Computed values

LiInO2 [P4/nmm], +1.5% biaxial strain in the (001) plane, other dimensions held by PBE+D3(BJ) → total energy per atom referenced to zero strain 2.887 meV atom⁻¹, mean in-plane stress σ_∥ (positive = tensile) 3.031 GPa